| formula | case | theory | remark | result |
|---|---|---|---|---|
| gaseous LiI | name: lithium iodide | binary-encounter-Bethe (BEB) theory on G0W0 levels//ωB97X-D3(BJ) | not checked against measurements | Maxwellian electron-impact ionization rate coefficient at T_e = 2 eV 1.2e-15 m³/s; Maxwellian electron-impact ionization rate coefficient at T_e = 3 eV 6.8e-15 m³/s; Maxwellian electron-impact ionization rate coefficient at T_e = 5 eV 3e-14 m³/s; Maxwellian electron-impact ionization rate coefficient at T_e = 10 eV 1e-13 m³/s |
| gaseous Nb(NMe2) | name: (dimethylamido)niobium | binary-encounter-Bethe (BEB) theory on G0W0 levels//ωB97X-D3(BJ) | not checked against measurements | Maxwellian electron-impact ionization rate coefficient at T_e = 2 eV 2.9e-15 m³/s; Maxwellian electron-impact ionization rate coefficient at T_e = 3 eV 1.2e-14 m³/s; Maxwellian electron-impact ionization rate coefficient at T_e = 5 eV 4.7e-14 m³/s; Maxwellian electron-impact ionization rate coefficient at T_e = 10 eV 1.6e-13 m³/s |
| gaseous GeHBr | name: bromogermylene | binary-encounter-Bethe (BEB) theory on G0W0 levels//ωB97X-D3(BJ) | not checked against measurements | Maxwellian electron-impact ionization rate coefficient at T_e = 2 eV 4.2e-16 m³/s; Maxwellian electron-impact ionization rate coefficient at T_e = 3 eV 3.1e-15 m³/s; Maxwellian electron-impact ionization rate coefficient at T_e = 5 eV 1.8e-14 m³/s; Maxwellian electron-impact ionization rate coefficient at T_e = 10 eV 7.9e-14 m³/s |
| gaseous TiCl3(OH) | name: trichloro(hydroxo)titanium | binary-encounter-Bethe (BEB) theory on G0W0 levels//ωB97X-D3(BJ) | not checked against measurements | Maxwellian electron-impact ionization rate coefficient at T_e = 2 eV 2.3e-16 m³/s; Maxwellian electron-impact ionization rate coefficient at T_e = 3 eV 2.5e-15 m³/s; Maxwellian electron-impact ionization rate coefficient at T_e = 5 eV 1.9e-14 m³/s; Maxwellian electron-impact ionization rate coefficient at T_e = 10 eV 1e-13 m³/s |
| gaseous ZrF4(PH3) | name: tetrafluoro(phosphine)zirconium | binary-encounter-Bethe (BEB) theory on G0W0 levels//ωB97X-D3(BJ) | not checked against measurements | Maxwellian electron-impact ionization rate coefficient at T_e = 2 eV 7.9e-17 m³/s; Maxwellian electron-impact ionization rate coefficient at T_e = 3 eV 1e-15 m³/s; Maxwellian electron-impact ionization rate coefficient at T_e = 5 eV 9.7e-15 m³/s; Maxwellian electron-impact ionization rate coefficient at T_e = 10 eV 6.6e-14 m³/s |
| gaseous LaCl2(OSiMe3) | name: dichloro(trimethylsiloxo)lanthanum | binary-encounter-Bethe (BEB) theory on G0W0 levels//ωB97X-D3(BJ) | not checked against measurements | Maxwellian electron-impact ionization rate coefficient at T_e = 2 eV 6.3e-16 m³/s; Maxwellian electron-impact ionization rate coefficient at T_e = 3 eV 5.6e-15 m³/s; Maxwellian electron-impact ionization rate coefficient at T_e = 5 eV 3.8e-14 m³/s; Maxwellian electron-impact ionization rate coefficient at T_e = 10 eV 2e-13 m³/s |
| gaseous InH2(OEt) | name: ethoxodihydridoindium | binary-encounter-Bethe (BEB) theory on G0W0 levels//ωB97X-D3(BJ) | not checked against measurements | Maxwellian electron-impact ionization rate coefficient at T_e = 2 eV 3e-16 m³/s; Maxwellian electron-impact ionization rate coefficient at T_e = 3 eV 2.5e-15 m³/s; Maxwellian electron-impact ionization rate coefficient at T_e = 5 eV 1.7e-14 m³/s; Maxwellian electron-impact ionization rate coefficient at T_e = 10 eV 8.7e-14 m³/s |
| gaseous Co(iPr-amd)2 | name: bis(N,N'-diisopropylacetamidinato)cobalt | binary-encounter-Bethe (BEB) theory on G0W0 levels//ωB97X-D3(BJ) | not checked against measurements | Maxwellian electron-impact ionization rate coefficient at T_e = 2 eV 2.1e-15 m³/s; Maxwellian electron-impact ionization rate coefficient at T_e = 3 eV 1.4e-14 m³/s; Maxwellian electron-impact ionization rate coefficient at T_e = 5 eV 8.3e-14 m³/s; Maxwellian electron-impact ionization rate coefficient at T_e = 10 eV 4.1e-13 m³/s |
| gaseous MnBr | name: manganese monobromide | binary-encounter-Bethe (BEB) theory on G0W0 levels//ωB97X-D3(BJ) | not checked against measurements | Maxwellian electron-impact ionization rate coefficient at T_e = 2 eV 6.2e-16 m³/s; Maxwellian electron-impact ionization rate coefficient at T_e = 3 eV 3.8e-15 m³/s; Maxwellian electron-impact ionization rate coefficient at T_e = 5 eV 1.9e-14 m³/s; Maxwellian electron-impact ionization rate coefficient at T_e = 10 eV 7.8e-14 m³/s |
| gaseous HfCp | name: (cyclopentadienyl)hafnium | binary-encounter-Bethe (BEB) theory on Hartree-Fock orbitals with an ωB97M-V threshold | not checked against measurements; its ionization threshold is unsure | Maxwellian electron-impact ionization rate coefficient at T_e = 2 eV 3.8e-15 m³/s; Maxwellian electron-impact ionization rate coefficient at T_e = 3 eV 1.5e-14 m³/s |
| gaseous Sb(OMe) | name: methoxoantimony | binary-encounter-Bethe (BEB) theory on G0W0 levels//ωB97X-D3(BJ) | not checked against measurements | Maxwellian electron-impact ionization rate coefficient at T_e = 2 eV 6.4e-16 m³/s; Maxwellian electron-impact ionization rate coefficient at T_e = 3 eV 3.8e-15 m³/s; Maxwellian electron-impact ionization rate coefficient at T_e = 5 eV 1.9e-14 m³/s; Maxwellian electron-impact ionization rate coefficient at T_e = 10 eV 8e-14 m³/s |
| gaseous PtF | name: platinum monofluoride | binary-encounter-Bethe (BEB) theory on G0W0 levels//ωB97X-D3(BJ) | not checked against measurements | Maxwellian electron-impact ionization rate coefficient at T_e = 2 eV 3.1e-16 m³/s; Maxwellian electron-impact ionization rate coefficient at T_e = 3 eV 2.4e-15 m³/s; Maxwellian electron-impact ionization rate coefficient at T_e = 5 eV 1.4e-14 m³/s; Maxwellian electron-impact ionization rate coefficient at T_e = 10 eV 6.5e-14 m³/s |
| gaseous SbH2(NHMe) | name: dihydrido(methylamido)antimony | binary-encounter-Bethe (BEB) theory on G0W0 levels//ωB97X-D3(BJ) | not checked against measurements | Maxwellian electron-impact ionization rate coefficient at T_e = 2 eV 4.7e-16 m³/s; Maxwellian electron-impact ionization rate coefficient at T_e = 3 eV 3.4e-15 m³/s; Maxwellian electron-impact ionization rate coefficient at T_e = 5 eV 1.9e-14 m³/s; Maxwellian electron-impact ionization rate coefficient at T_e = 10 eV 9e-14 m³/s |
| gaseous Ir(CO) | name: carbonyliridium | binary-encounter-Bethe (BEB) theory on G0W0 levels//ωB97X-D3(BJ) | not checked against measurements | Maxwellian electron-impact ionization rate coefficient at T_e = 2 eV 6.7e-16 m³/s; Maxwellian electron-impact ionization rate coefficient at T_e = 3 eV 4.1e-15 m³/s; Maxwellian electron-impact ionization rate coefficient at T_e = 5 eV 2.1e-14 m³/s; Maxwellian electron-impact ionization rate coefficient at T_e = 10 eV 8.8e-14 m³/s |
| gaseous MoCl3Br2 | name: dibromotrichloromolybdenum | binary-encounter-Bethe (BEB) theory on G0W0 levels//ωB97X-D3(BJ) | not checked against measurements | Maxwellian electron-impact ionization rate coefficient at T_e = 2 eV 6.4e-16 m³/s; Maxwellian electron-impact ionization rate coefficient at T_e = 3 eV 5.5e-15 m³/s; Maxwellian electron-impact ionization rate coefficient at T_e = 5 eV 3.6e-14 m³/s; Maxwellian electron-impact ionization rate coefficient at T_e = 10 eV 1.8e-13 m³/s |
| gaseous TiF4(OMe2) | name: (dimethyl ether)tetrafluorotitanium | binary-encounter-Bethe (BEB) theory on G0W0 levels//ωB97X-D3(BJ) | not checked against measurements | Maxwellian electron-impact ionization rate coefficient at T_e = 2 eV 7.2e-17 m³/s; Maxwellian electron-impact ionization rate coefficient at T_e = 3 eV 1e-15 m³/s; Maxwellian electron-impact ionization rate coefficient at T_e = 5 eV 1e-14 m³/s; Maxwellian electron-impact ionization rate coefficient at T_e = 10 eV 7.3e-14 m³/s |
| gaseous c-C2H4O | name: ethylene oxide | binary-encounter-Bethe (BEB) theory on G0W0 levels//ωB97X-D3(BJ) | not checked against measurements | Maxwellian electron-impact ionization rate coefficient at T_e = 2 eV 8.6e-17 m³/s; Maxwellian electron-impact ionization rate coefficient at T_e = 3 eV 8.7e-16 m³/s; Maxwellian electron-impact ionization rate coefficient at T_e = 5 eV 6.7e-15 m³/s; Maxwellian electron-impact ionization rate coefficient at T_e = 10 eV 4e-14 m³/s |
| gaseous SiFBr | name: bromofluorosilylene | binary-encounter-Bethe (BEB) theory on G0W0 levels//ωB97X-D3(BJ) | not checked against measurements | Maxwellian electron-impact ionization rate coefficient at T_e = 2 eV 2.4e-16 m³/s; Maxwellian electron-impact ionization rate coefficient at T_e = 3 eV 2e-15 m³/s; Maxwellian electron-impact ionization rate coefficient at T_e = 5 eV 1.3e-14 m³/s; Maxwellian electron-impact ionization rate coefficient at T_e = 10 eV 6.3e-14 m³/s |
| gaseous CF3CH2CH3 | name: 1,1,1-trifluoropropane | binary-encounter-Bethe (BEB) theory on G0W0 levels//ωB97X-D3(BJ) | not checked against measurements | Maxwellian electron-impact ionization rate coefficient at T_e = 2 eV 4.3e-17 m³/s; Maxwellian electron-impact ionization rate coefficient at T_e = 3 eV 6.3e-16 m³/s; Maxwellian electron-impact ionization rate coefficient at T_e = 5 eV 6.6e-15 m³/s; Maxwellian electron-impact ionization rate coefficient at T_e = 10 eV 4.8e-14 m³/s |
| gaseous VEtCl3 | name: trichloro(ethyl)vanadium | binary-encounter-Bethe (BEB) theory on G0W0 levels//ωB97X-D3(BJ) | not checked against measurements | Maxwellian electron-impact ionization rate coefficient at T_e = 2 eV 3.5e-16 m³/s; Maxwellian electron-impact ionization rate coefficient at T_e = 3 eV 3.4e-15 m³/s; Maxwellian electron-impact ionization rate coefficient at T_e = 5 eV 2.5e-14 m³/s; Maxwellian electron-impact ionization rate coefficient at T_e = 10 eV 1.3e-13 m³/s |
| gaseous Mg(O2CH)2 | name: bis(formato)magnesium | binary-encounter-Bethe (BEB) theory on G0W0 levels//ωB97X-D3(BJ) | not checked against measurements | Maxwellian electron-impact ionization rate coefficient at T_e = 2 eV 1.2e-16 m³/s; Maxwellian electron-impact ionization rate coefficient at T_e = 3 eV 1.3e-15 m³/s; Maxwellian electron-impact ionization rate coefficient at T_e = 5 eV 1.1e-14 m³/s; Maxwellian electron-impact ionization rate coefficient at T_e = 10 eV 6.6e-14 m³/s |
| gaseous NiCp(OH) | name: (cyclopentadienyl)(hydroxo)nickel | binary-encounter-Bethe (BEB) theory on G0W0 levels//ωB97X-D3(BJ) | not checked against measurements | Maxwellian electron-impact ionization rate coefficient at T_e = 2 eV 5.1e-16 m³/s; Maxwellian electron-impact ionization rate coefficient at T_e = 3 eV 3.7e-15 m³/s; Maxwellian electron-impact ionization rate coefficient at T_e = 5 eV 2.2e-14 m³/s; Maxwellian electron-impact ionization rate coefficient at T_e = 10 eV 1.1e-13 m³/s |
| gaseous SeEt2 | name: diethylselenium | binary-encounter-Bethe (BEB) theory on G0W0 levels//ωB97X-D3(BJ) | not checked against measurements | Maxwellian electron-impact ionization rate coefficient at T_e = 2 eV 7.5e-16 m³/s; Maxwellian electron-impact ionization rate coefficient at T_e = 3 eV 4.9e-15 m³/s; Maxwellian electron-impact ionization rate coefficient at T_e = 5 eV 2.7e-14 m³/s; Maxwellian electron-impact ionization rate coefficient at T_e = 10 eV 1.3e-13 m³/s |
| gaseous HfH(iPr)3 | name: hydridotriisopropylhafnium | binary-encounter-Bethe (BEB) theory on G0W0 levels//ωB97X-D3(BJ) | not checked against measurements | Maxwellian electron-impact ionization rate coefficient at T_e = 2 eV 1.3e-15 m³/s; Maxwellian electron-impact ionization rate coefficient at T_e = 3 eV 8.8e-15 m³/s; Maxwellian electron-impact ionization rate coefficient at T_e = 5 eV 5.2e-14 m³/s; Maxwellian electron-impact ionization rate coefficient at T_e = 10 eV 2.5e-13 m³/s |